Calculated properties

When a free-standing (101)-cut membrane of rutile-structured TiO2 (P42/mnm) comprising 6 cationic layers (2×1 cell, with 1 × (O replaced by 2 F) on each face per 50 Å² cell) is calculated with LDA on r2SCAN+rVV10 geometries (remark: not checked against measurements; these methods wrongly put other TiO2 phases below rutile), the energy relative to the bulk rutile (P42/mnm) phase and free HF and H2O at 0 K is 176.2 meV per cation.